At the r2SCAN meta-GGA level, PtBe (P213) shows a bulk modulus B0 of 207 GPa.
According to r2SCAN+U+rVV10, CuZn9O10 (P1) has an atomic volume of 11.7 A^3/atom.